Calculated properties

When a surface Hf atom (bonded to 6 O, and to Cl of the adsorbate; 1.2 Å below the adsorbate-free surface's top heavy atom; one of 5 alike) beside reacted Si2Cl6 (split into Cl4Si2 (on Hf and O) and 2 × Cl (on Hf)) on clean (-111) face of HfO<sub>2</sub> in the monoclinic phase (coverage 0.76 per nm²) is calculated with PBEsol ΔSCF on r²SCAN+rVV10 geometries (remark: its lab check passed, but had no case like this; other products may be lower; less sure for a transition metal in a compound), the E<sub>B</sub>(Hf 4f7/2) − E<sub>B</sub>(substrate Hf 4f7/2) is 0.12 eV.